Calculated properties

SevenNet-l3i5 (machine-learned potential) gives As3Ga4InSb2 in No. 160 a bulk modulus of 45 GPa.

DFT-PBEsol gives Cd4MgS4Te in No. 44 an energy of formation of -0.70 eV per atom.

DFT-HSE06 predicts that GeSi9Sn2 in No. 156 (+2.4% uniaxial deformation along [0001]) has a density of states within about 0.4 eV of the Fermi level of 0.079 states/eV per atom, an energy relative to the unstrained cell of 7.187 meV/atom and a uniaxial stress, positive in tension of 4.189 GPa.

HSE12 gives Mg5S2Te3 in No. 119 (+3.6% shear deformation between [110] and [001]) a calculated band gap of 3.38 eV.

DFT (LDA) predicts that Al3As3GaSb in No. 160 has a volume of 23.7 Å³ per atom.

HSEsol gives Cu4Ga2ScZr in No. 187 a density of states within about 0.2 eV of the Fermi level of 0.296 states/eV per atom.

PBEsol+DMFT gives V2RhC in R-3m a largest lasting moment of a d shell in the paramagnet of 0.117 μB, a largest instantaneous moment of a d shell of 1.770 μB and a mass enhancement of the quasiparticles of 1.211.

HSE06+BSE predicts that MnSiO3 in R-3 (-0.8% biaxial strain in the (0001) plane) has a binding energy of the lowest direct exciton of 1.184 eV, an energy of the lowest bright exciton of 4.169 eV and a refractive index at 589 nm with excitons of 1.874. Experimentally, unstrained MnSiO3 (rhodonite, P-1) has a refractive index of 1.72 (single crystal, at 589 nm, mean of the principal indices).

DFT-PBEsol gives Al2AsIn2P3 in No. 115 (remark: without LO-TO splitting) a top optical phonon of 411 cm⁻¹.

HSE03+SOC gives Al3Ca3CoCu2Sr3 in No. 8 (at 0.5 gigapascals) a volume of 30.6 Å³ per atom.

PET-OMAD-S (machine-learned potential) gives Ta3NbPt4 in Fmm2 a bulk modulus of 246 GPa.

r2SCAN+rVV10 predicts that Pb3Te5Zn2 in No. 119 (at the lattice parameters of Zn2Hg3Te5) (remark: doubtful: the gap is so narrow that the bands may be crossed or inverted) has a calculated band gap of 0.14 eV.